Calculated properties

- amorphous InGaZnO4 of low density (5.53 g/cm³), In atom (bonded to 5 O and 1 H; to 6 O without the defect; 2.20 Å from the defect) at an O vacancy holding two H (charge +2; as one H on metal and a hydroxyl; the missing O was bonded to 1 In and 2 Ga; nearest metals Ga at 1.7 Å, In at 2.2 Å, Ga at 2.5 Å, Zn at 3.0 Å and Ga at 3.5 Å): DFT-r2SCAN (remark: not checked against measurements; a learned potential made the glass; without the cell's charged background, about 0.2 eV higher per unit of positive charge; with the core hole its sign may differ) In 1s binding energy shift in the initial-state approximation, relative to the In mean in the pristine film 0.73 eV, In 1s binding energy shift in the initial-state approximation, relative to the same atom without the defect 0.78 eV